First-principles data

r²SCAN+rVV10 with HSE06 band edges predicts that a CuBr (110) [F$\bar{4}$3m]/Al$_2$O$_3$ (100) [C2/m] junction, fit 2 has a band offset VBM(CuBr) − VBM(Al$_2$O$_3$) of 2.70 eV and a band offset CBM(CuBr) − CBM(Al$_2$O$_3$) of -1.75 eV.
r²SCAN+rVV10 with HSE06 band edges gives a BaF$_2$ (111) [Fm$\bar{3}$m]/KLaO$_2$ (10$\bar{1}$4) [R$\bar{3}$m] junction, fit 2 a band offset VBM(BaF$_2$) − VBM(KLaO$_2$) of -3.88 eV and a band offset CBM(BaF$_2$) − CBM(KLaO$_2$) of -0.179 eV.
r²SCAN+rVV10 with HSE06 band edges gives an Al$_2$O$_3$ (0001) [R$\bar{3}$c]/GaS (0001) [P6$_3$/mmc] junction a band offset VBM(Al$_2$O$_3$) − VBM(GaS) of -1.02 eV and a band offset CBM(Al$_2$O$_3$) − CBM(GaS) of 4.90 eV.
r²SCAN+rVV10 with HSE06 band edges gives a Mg$_3$Sb$_2$ (0001) [P$\bar{3}$m1]/RbTmO$_2$ (10$\bar{1}$4) [R$\bar{3}$m] junction (remark: 4f levels left out) a band offset VBM(Mg$_3$Sb$_2$) − VBM(RbTmO$_2$) of 3.56 eV and a band offset CBM(Mg$_3$Sb$_2$) − CBM(RbTmO$_2$) of -1.04 eV.
r²SCAN+rVV10 with HSE06 band edges gives a CaSO$_4$ (010) [Cmcm]/InI (010) [Cmcm] junction a band offset VBM(CaSO$_4$) − VBM(InI) of -3.99 eV and a band offset CBM(CaSO$_4$) − CBM(InI) of 2.81 eV.
r²SCAN+rVV10 with HSE06 band edges gives a MgBr$_2$ (0001) [P$\bar{3}$m1]/CuAlS$_2$ (110) [I$\bar{4}$2d] junction a band offset VBM(MgBr$_2$) − VBM(CuAlS$_2$) of -1.41 eV and a band offset CBM(MgBr$_2$) − CBM(CuAlS$_2$) of 0.916 eV.
r²SCAN+rVV10 with HSE06 band edges gives a TlAgTe (001) [Pnma]/MoSe$_2$ (0001) [P6$_3$/mmc] junction a band offset VBM(TlAgTe) − VBM(MoSe$_2$) of 0.696 eV and a band offset CBM(TlAgTe) − CBM(MoSe$_2$) of 0.174 eV.
r²SCAN+rVV10 with HSE06 band edges predicts that a GaF$_3$ (11$\bar{2}$0) [R$\bar{3}$c]/BaAl$_2$Te$_4$ (100) [P4/nbm] junction has a band offset VBM(GaF$_3$) − VBM(BaAl$_2$Te$_4$) of -5.80 eV and a band offset CBM(GaF$_3$) − CBM(BaAl$_2$Te$_4$) of -0.0500 eV.
r²SCAN+rVV10 with HSE06 band edges gives a ZnS (110) [F$\bar{4}$3m]/GdTaO$_4$ (010) [P2/c] junction (remark: 4f levels left out) a band offset VBM(ZnS) − VBM(GdTaO$_4$) of 2.36 eV and a band offset CBM(ZnS) − CBM(GdTaO$_4$) of 0.158 eV.
r²SCAN+rVV10 with HSE06 band edges predicts that Cmcm CaSO4(100) on Cmcm BaZnOS(110) has a band offset VBM(CaSO$_4$) − VBM(BaZnOS) of -3.25 eV and a band offset CBM(CaSO$_4$) − CBM(BaZnOS) of 1.59 eV.
r²SCAN+rVV10 with HSE06 band edges predicts that Fm-3m NaCl(100) on P-4m2 InGaP2(001) [zincblende (100)] has a band offset VBM(NaCl) − VBM(InGaP$_2$) of -3.85 eV and a band offset CBM(NaCl) − CBM(InGaP$_2$) of 1.05 eV.
r²SCAN+rVV10 with HSE06 band edges predicts that a ZrO$_2$ (100) [Pca2$_1$]/GeF$_2$ (100) [P2$_1$2$_1$2$_1$] junction has a band offset VBM(ZrO$_2$) − VBM(GeF$_2$) of -1.69 eV and a band offset CBM(ZrO$_2$) − CBM(GeF$_2$) of -1.33 eV.
r²SCAN+rVV10 with HSE06 band edges gives an InSe (0001) [R3m]/Al$_2$O$_3$ (0001) [R$\bar{3}$c] junction a band offset VBM(InSe) − VBM(Al$_2$O$_3$) of 1.60 eV and a band offset CBM(InSe) − CBM(Al$_2$O$_3$) of -5.47 eV.
r²SCAN+rVV10 with HSE06 band edges gives an AlP (110) [F$\bar{4}$3m]/CuAlO$_2$ (10$\bar{1}$0) [P6$_3$/mmc] junction a band offset VBM(AlP) − VBM(CuAlO$_2$) of 0.531 eV and a band offset CBM(AlP) − CBM(CuAlO$_2$) of -0.707 eV.
r²SCAN+rVV10 with HSE06 band edges predicts that a ZnS (110) [F$\bar{4}$3m]/LiC (101) [Immm] junction has a band offset VBM(ZnS) − VBM(LiC) of 1.42 eV and a band offset CBM(ZnS) − CBM(LiC) of 0.183 eV.
r²SCAN+rVV10 with HSE06 band edges gives Pm-3m KZnF3(100) on Fm-3m CaF2(110), fit 2 a band offset VBM(KZnF$_3$) − VBM(CaF$_2$) of 1.40 eV and a band offset CBM(KZnF$_3$) − CBM(CaF$_2$) of -1.72 eV.
r²SCAN+rVV10 with HSE06 band edges predicts that a Sr$_2$SnS$_4$ (010) [Ama2]/ZnAl$_2$S$_4$ (110) [Fd$\bar{3}$m] junction has a band offset VBM(Sr$_2$SnS$_4$) − VBM(ZnAl$_2$S$_4$) of 0.137 eV and a band offset CBM(Sr$_2$SnS$_4$) − CBM(ZnAl$_2$S$_4$) of 0.311 eV.
r²SCAN+rVV10 with HSE06 band edges predicts that a ZrS$_2$ (0001) [P$\bar{3}$m1]/AlNbO$_4$ (20$\bar{1}$) [C2/m] junction, fit 2 has a band offset VBM(ZrS$_2$) − VBM(AlNbO$_4$) of 0.0450 eV and a band offset CBM(ZrS$_2$) − CBM(AlNbO$_4$) of -3.40 eV.
r²SCAN+rVV10 with HSE06 band edges predicts that a CsPbBr$_3$ (010) [Pnma]/NiO (100) [Fm$\bar{3}$m] junction has a band offset VBM(CsPbBr$_3$) − VBM(NiO) of 0.391 eV and a band offset CBM(CsPbBr$_3$) − CBM(NiO) of -2.57 eV.
r²SCAN+rVV10 with HSE06 band edges gives a MgO (100) [Fm$\bar{3}$m]/MoTe$_2$ (0001) [P6$_3$/mmc] junction, fit 2 a band offset VBM(MgO) − VBM(MoTe$_2$) of -1.47 eV and a band offset CBM(MgO) − CBM(MoTe$_2$) of 4.02 eV.
r²SCAN+rVV10 with HSE06 band edges gives P42/mnm SnO2(110) on Cmcm Sr2Ta2O7(010), fit 2 a band offset VBM(SnO$_2$) − VBM(Sr$_2$Ta$_2$O$_7$) of -1.66 eV and a band offset CBM(SnO$_2$) − CBM(Sr$_2$Ta$_2$O$_7$) of -3.17 eV.
r²SCAN+rVV10 with HSE06 band edges gives a SiO$_2$ (10$\bar{1}$0) [P3$_2$21]/BiGaO$_3$ (010) [Pcca] junction a band offset VBM(SiO$_2$) − VBM(BiGaO$_3$) of -1.64 eV and a band offset CBM(SiO$_2$) − CBM(BiGaO$_3$) of 3.29 eV.
r²SCAN+rVV10 with HSE06 band edges predicts that a SrSiO$_3$ (10$\bar{1}$) [C2/c]/Y$_3$TaO$_7$ (110) [C222$_1$] junction has a band offset VBM(SrSiO$_3$) − VBM(Y$_3$TaO$_7$) of -0.965 eV and a band offset CBM(SrSiO$_3$) − CBM(Y$_3$TaO$_7$) of 0.427 eV.
r²SCAN+rVV10 with HSE06 band edges gives a Li$_2$Te (110) [Fm$\bar{3}$m]/Mg$_2$Sn (110) [Fm$\bar{3}$m] junction, fit 3 a band offset VBM(Li$_2$Te) − VBM(Mg$_2$Sn) of -2.29 eV and a band offset CBM(Li$_2$Te) − CBM(Mg$_2$Sn) of 0.587 eV.